Computed values

According to PBEsol, CoMn2Ge in F-43m (remark: doubtful) has a density of states N(E) averaged over approximately E_F ± 0.4 eV of 0.778 states/eV per atom, a spin polarization P close to the Fermi level of 65.17 % and a maximum site-projected spin moment of 2.639 μB. According to WC, the (11-20) surface of InAlAsSb in P3m1 (8.6 Å film) (remark: doubtful: it includes the strain energy of another functional's geometry) has a specific surface energy of 0.46 J m⁻². According to r²SCAN, GaZn2CuY4 in R-3m has a density of states N(E) averaged over approximately E_F ± 0.2 eV of 0.775 states/eV per atom. At the HSE06 level, Hf substituting for Y in Y2Sc6O in Fm-3m (1 in 8) shows a substitution energy of -0.12 eV. At the HSE06 level, the (110) surface plane of HgPt in P4/mmm (thickness t = 12.6 Å) (remark: doubtful) shows a density of states N(E) averaged over approximately E_F ± 0.2 eV of 0.252 states/eV per atom. According to PBEsol, the (101) surface plane of Al5Pt4Rh in P4/m (thickness t = 11.3 Å) has a specific surface energy of 1.76 J m⁻². According to rVV10, Ag_{Sn} in SnPb3Se2Te2 in P4mm (1 out of 4) has a computed occupied-unoccupied gap of 0.000 eV. At the HSE06 level, the (001) surface plane of RuV3 in Cmcm (thickness t = 6.3 Å) shows a density of states N(E) averaged over approximately E_F ± 0.2 eV of 0.842 states/eV per atom. At the PBEsol level, the (100) surface plane of Ni4CaSb2 in P42/mnm (thickness t = 3.8 Å) shows a density of states N(E) averaged over approximately E_F ± 0.2 eV of 1.374 states/eV per atom. At the PBEsol level, AgNa4I5 in R-3m shows an elastic stiffness constant C13 of 15.27 GPa, an elastic stiffness constant C33 of 30.01 GPa, an elastic stiffness constant C44 of 12.06 GPa, a Poisson's ratio (Hill) of 0.303, a v_L (polycrystal) of 2.746 km s⁻¹ and a transverse sound velocity v_t of the polycrystalline aggregate of 1.458 km s⁻¹. According to SevenNet-0+D3(BJ) (machine-learned potential), MnMgRb2F6 in P4/mmm (remark: not the ground state) has a mean atomic volume of 14.7 Å³ per atom. According to HSE06, the (110) surface of NbMo4 in I4/m (15.0 Å film) (remark: doubtful: it includes the strain energy of another functional's geometry) has a specific surface energy of 3.44 J m⁻². At the PBEsol level, the (001) surface of SrIrIn2 in Cmcm (12.1 Å film) shows a density of states N(E) averaged over approximately E_F ± 0.2 eV of 0.575 states/eV per atom. At the r²SCAN+rVV10 level, Fe_{Ti} in ordered Zr0.5Ti0.5Se0.5Te1.5 in Pm (25% Fe substitution) shows a density of states N(E) averaged over approximately E_F ± 0.4 eV of 0.360 states/eV per atom, a spin polarization P close to the Fermi level of 1.94 %, a net spin magnetic moment per cell of 4.5 μB and a maximum site-projected spin moment of 3.582 μB. According to PET-OMat-S+D3(BJ) (machine-learned potential), ordered AuN2Te0.5Se0.5 in P1 (remark: doubtful: it relaxed to a cell whose proportions differ from the given one's by over 8%) has a mean atomic volume of 25.2 Å³ per atom. At the r²SCAN level, the (101) surface plane of ZnCr4V5 in P4/mmm (thickness t = 11.4 Å) shows a specific surface energy of 3.07 J m⁻². According to PBEsol, Na_{La} in T′-CuLa2O4 in I4/mmm (1 out of 10) has a substitution energy of 8.59 eV. According to r²SCAN+SOC, the (10-10) surface plane of Al3RuSc2 in P63/mmc (thickness t = 13.7 Å) has a density of states N(E) averaged over approximately E_F ± 0.2 eV of 0.685 states/eV per atom. At the vdW-DF2 level, a neutral H interstitial in ScPdCuSn in F-43m (32-atom cell, from the pure elements) (remark: doubtful: it includes the strain energy of another functional's geometry) shows a formation energy of 1.04 eV. At the r²SCAN level, Sb_{Te} in HgCd2S2Te in I-4m2 (1 out of 5) shows a cell length a of 4.312 Å, a unit-cell parameter c of 18.47 Å, an avg. dopant–NN distance (4 neighbors) of 2.756 Å and a lattice volume change on a per-atom basis of -0.034 %. At the HISS level, Mn2SrF6 in P-31m shows a net magnetic moment μ of 1.11 Bohr magnetons per atom. According to r²SCAN+SOC, the (110) surface plane of AlFe2W in P4/mmm (thickness t = 4.0 Å) has an electron work function of 4.55 eV. According to rVV10, neutral Vac_{Sn} (site 1 of 2) in ordered Mg0.5Cd1.5SnO3 in Pm (24 atoms per supercell, pure elements as reference) (remark: doubtful: it relaxed to a cell whose proportions differ from the given one's by over 8%) has a formation energy of 3.29 eV. According to PBEsol, neutral Ni_{Co} (next to 10 Co and 2 Ni) in NiCo8 in I4/mmm (27 atoms/cell) has a density of states N(E) averaged over approximately E_F ± 0.4 eV of 1.125 states/eV per atom, a spin polarization P close to the Fermi level of -62.27 %, a net spin magnetic moment per cell of 40.2 μB and a maximum site-projected spin moment of 1.688 μB.